Computed values

LDA run on shandite-type Ni3Sn2S2 (R-3m), Se substituting for S, 1 in 8 (remark: doubtful: it includes the strain energy of another functional's geometry) finished: energy of substitution = 1.0 eV